Simulation summary

| compound | case | method | remark | ZFS parameter D (spin-spin only) [MHz] | unsigned ZFS E value (electron spin dipolar term only) [MHz] |
|---|---|---|---|---|---|
| 4H-carborundum | magnesium–aluminum complex (Mg_Si–Al_Si), 4H polytype, charge -1, spin 1, on the hexagonal site of Si and the quasi-cubic site of Si, about Cs symmetry | PBEsol on HSE06 geometries | such values missed their lab check; not corrected for spin contamination | 1410 | 248 |